[LC-ωPBE] LaNiO6At (P312), neutral F interstitial, 27-atom cell (remark: doubtful): calculated widest band gap in the vicinity of the Fermi level = 5.784 eV